Computed values

Neutral Sb_{Sn} in a sheet of SnSb₂Te₄ (supercell size: 28 atoms) was studied in PBE, where its thickness t measured between outermost atomic centres equals 11.11 angstrom, its average outward displacement of the defect's nearest neighbors equals -0.034 angstrom and its maximum atomic displacement in the host lattice equals 0.045 angstrom.
A (0001) film of Te (≈8 Å thick, Te → Se substitution at the outermost Te sites) was studied in PBEsol, where its thickness t measured between outermost atomic centres equals 4.666 angstrom.
Within PBE, Zn_{Sb} in a sheet of BiSbSeTe₂ (dopant: Zn, 14.3%) is found to have a thickness t measured between outermost atomic centres of 7.254 angstrom, an average of the 6 shortest interatomic distances from the doping site of 3.254 angstrom and an areal strain based on area per atom of -0.550 %.
Within PBE, neutral V_{P} (site 3 of 3) in a sheet of GeP (supercell size: 36 atoms) is found to have a thickness t measured between outermost atomic centres of 5.038 angstrom, an average outward displacement of the defect's nearest neighbors of -0.153 angstrom and a maximum atomic displacement in the host lattice of 0.301 angstrom.
Within r2SCAN, I_{S} (next to 1 Pt and 2 Zr) in a sheet of ZrPtS₂Se₂ (dopant: I, 25%) is found to have a thickness t measured between outermost atomic centres of 4.032 angstrom, an average of the 3 shortest interatomic distances from the doping site of 3.173 angstrom and an areal strain based on area per atom of 0.174 %.
A (001) film of NiH (≈9 Å thick, Ni → V substitution at the outermost Ni sites) was studied in PBE, where its thickness t measured between outermost atomic centres equals 9.073 angstrom and its distance from a substituted site to the nearest host atom in the film equals 1.971 angstrom.
Neutral V_{W} in a sheet of WSe₂ (supercell size: 36 atoms) was studied in PBE, where its thickness t measured between outermost atomic centres equals 3.381 angstrom, its average outward displacement of the defect's nearest neighbors equals 0.009 angstrom and its maximum atomic displacement in the host lattice equals 0.066 angstrom.
Neutral V_{Ge} in a sheet of GeBi₂Te₄ (supercell size: 28 atoms) was studied in PBEsol, where its thickness t measured between outermost atomic centres equals 10.99 angstrom, its average outward displacement of the defect's nearest neighbors equals -0.229 angstrom and its maximum atomic displacement in the host lattice equals 0.243 angstrom.